amorphous InGaZnO4 quenched at 270 K/ps, Zn atom (bonded to 4 O at 1.92 to 2.15 Å), non-defective cell, melt-quench realization 5 by r2SCAN (remark: such values missed their lab check; a learned potential made the glass) → quadrupole coupling C_Q of ⁶⁷Zn 13.6 MHz, field-gradient asymmetry η 0.70